formula, system, method, HOMO level [eV], LUMO energy (may be a diffuse state) [eV], ΔG_solv (implicit solvent) [kJ mol⁻¹], electric dipole moment with respect to the center of mass [D]
aqueous species VO2Cl(OH)⁻, singlet with a tetrahedral ligand arrangement, ωB97M-V/SMD//B3LYP-D4 with no outer waters, -10.340, 0.336, -248.3, 4.02